Computed values

monoclinic Ba3Hg10In [C2/m] was studied in r2SCAN+SOC, where its D(E) averaged from about 0.4 eV below to about 0.4 eV above EF equals 0.478 states/eV per atom.
A substitutional Ga impurity at the Ge site in orthorhombic La5Rh2Ge [Fmmm] (sublattice concentration 1/4) was studied in r2SCAN+SOC, where its D(E) averaged from about 0.4 eV below to about 0.4 eV above EF equals 0.876 states/eV per atom.
monoclinic HfTi4NbN6 [Pm] was studied in TASK, where its D(E) averaged from about 0.4 eV below to about 0.4 eV above EF equals 0.377 states/eV per atom.
Within GGA-PBEsol, Hf substituting for La in CaLa2Cu3 [P4/mmm] (1 in 8) is found to have a D(E) averaged from about 0.4 eV below to about 0.4 eV above EF of 0.813 states/eV per atom.
A substitutional Mo impurity at the Ti site in orthorhombic TiTa2NiSi4 [Pmm2] (sublattice concentration 1/4) was studied in r²SCAN, where its D(E) averaged from about 0.4 eV below to about 0.4 eV above EF equals 0.516 states/eV per atom.
A substitutional Ag impurity at the Au site (7-fold site) in trigonal YScAu2Ge2 [P3m1] (sublattice concentration 1/8) was studied in GGA-PBEsol (remark: doubtful: the average over energy may be far from the value at the Fermi level itself, and can even change the other way), where its D(E) averaged from about 0.4 eV below to about 0.4 eV above EF equals 0.331 states/eV per atom.
Within LDA, a neutral H interstitial in tetragonal Cd4FeOSe4 [I-4] (30-atom host supercell) is found to have a D(E) averaged from about 0.4 eV below to about 0.4 eV above EF of 0.351 states/eV per atom, a spin polarisation in the vicinity of the Fermi level of -93.85 %, a net spin magnetic moment per cell of 11.17 μB and a highest spin moment of any atom of 3.296 μB.
B2 PdAl [Pm-3m] was studied in LDA+SOC, where its D(E) averaged from about 0.4 eV below to about 0.4 eV above EF equals 0.333 states/eV per atom.
Within GGA-PBEsol, a substitutional Ag impurity at the Mn site in CsCl-type MnPd (Ag doping level: 6.25%) (remark: not the ground state) is found to have a D(E) averaged from about 0.4 eV below to about 0.4 eV above EF of 0.540 states/eV per atom, a spin polarisation in the vicinity of the Fermi level of -41.96 %, a net spin magnetic moment per cell of 66.29 μB and a highest spin moment of any atom of 3.991 μB.
Within r2SCAN+SOC, RhIn5 [I4/mcm] is found to have a D(E) averaged from about 0.4 eV below to about 0.4 eV above EF of 0.390 states/eV per atom.
A substitutional Pb impurity at the In site in cubic MgLaAgIn [F-43m] (sublattice concentration 1/8) was studied in HLE17, where its D(E) averaged from about 0.4 eV below to about 0.4 eV above EF equals 1.032 states/eV per atom.
A neutral La vacancy (6-fold site) in tetragonal La5GaAl2 [I4/mcm] (32-atom host supercell) was studied in SOGGA, where its D(E) averaged from about 0.4 eV below to about 0.4 eV above EF equals 1.087 states/eV per atom.